Crystal, Case, Method, Remark, log10(k/s⁻¹) from the adsorbed state at 250 °C
"SiOCH, modeled as methylated amorphous SiO2 with 2.8 Si-CH3 and 1.4 OH per nm²", "reaction SiMe3(NHSiMe3) → hmds* + H* (by N-H scission, opening one of the surface's Si-O bonds; SiMe3(NHSiMe3) = hexamethyldisilazane), 1.45 nm² periodic slab, gas held at 10 Pa", transition-state theory on rev-vdW-DF2//r²SCAN+rVV10, this method missed its lab check on sticking probabilities; a higher saddle may lie on the way; one patch of a glass that a learned potential made; the saddle may be that of another motion; the slab may have a lower form; with estimated vibrations, -8.4
"NH2/NH-terminated amorphous Si3N4 (4.3 NH2/nm², 4.3 NH/nm²)", "reaction Mo(CO)6 → MoC6O6(NH2)* (in which the surface's Si-N bond parts, with what it took from the surface in brackets) at a full inhibitor layer of pivalic acid (bound by tBuCOOH + NH2* → C5H9O2* + NH3; 3.4 per nm²), less one molecule per cell,, 1.16 nm² periodic slab, gas held at 10 Pa", transition-state theory on rev-vdW-DF2//r²SCAN+rVV10, not checked against measurements; its edge-sharing tetrahedra may be unusually reactive; one patch of a glass that a learned potential made; the slab has a lower form; with estimated vibrations, -11.2
W(110) (clean surface), "reaction SiMe2(C2H4CF3)(NMe2) → SiC6H13NF3* + CH3* (SiMe2(C2H4CF3)(NMe2) = (dimethylamino)dimethyl(3,3,3-trifluoropropyl)silane), 1.13 nm² periodic slab, gas held at 10 Pa", transition-state theory on rev-vdW-DF2//r²SCAN+rVV10, this method missed its lab check on sticking probabilities; with estimated vibrations, 4.9
amorphous HfO2 with 6.7×10¹⁴ OH/cm², "reaction O-[C5H13O2Si]* + Hf(MeCp)2Me(OMe) → O-Hf(MeCp)2(OMe)* + [C5H13O2Si]Me* (Hf(MeCp)2Me(OMe) = methoxo(methyl)bis(methylcyclopentadienyl)hafnium) at a full inhibitor layer of trimethoxy(propyl)silane (bound by Si(nPr)(OMe)3 + H* → SiC5H13O2* + CH4O; 2.5 per nm²), less one molecule per cell,, 1.19 nm² periodic slab, gas held at 10 Pa", transition-state theory on HSE06-D3(BJ)//r²SCAN+rVV10, not checked against measurements; a spectator ligand has slipped on or left its metal; an unconfirmed saddle; one patch of a glass that a learned potential made; with estimated vibrations, -10.4
amorphous Al2O3 with 7.2×10¹⁴ OH/cm², "reaction [C6H5N]H* + AlMe3 → [C6H5N]AlMe2* + CH4 (AlMe3 = trimethylaluminium) at a full inhibitor layer of aniline (bound by aniline + OH* → C6H6N* + H2O; 4.5 per nm²), 1.11 nm² periodic slab, gas held at 10 Pa", transition-state theory on optB88-vdW//r²SCAN+rVV10, not checked against measurements; one patch of a glass that a learned potential made; the slab has a lower form; with estimated vibrations, -7.5